When SiF₂I* dissociation to SiFI* + F* on the CoSi₂(110) surface exposing both Co and Si is calculated with RPBE//rev-vdW-DF2 (remark: not checked against measurements), the reaction energy with each species adsorbed separately is 0.57 eV.

We ran ωB97M-V/SMD//B3LYP-D4 on the oxidation of the Si–Ge bond in the SiGe cluster model SiH₂(GeH₃)-GeH₃ by H₂O₂ in aqueous solution (single-step oxidation in 1 M etchant, 4 extra water molecules treated explicitly) (remark: this method missed its lab check; ωB97M-V's barriers for Ge and SiGe are far above those from measured etch rates) and found that its Gibbs free energy of activation ΔG‡ at 25 °C for the greatest climb from the reactants or any previously reached minimum is 129.0 kJ mol⁻¹, its log₁₀(k_TST/s⁻¹) per bond (25 °C, [etchant] = 1 M) is -9.8 and its log k_2 (Eyring, per bond, k_2 in M⁻¹ s⁻¹, 25 °C, infinite dilution) is -9.8.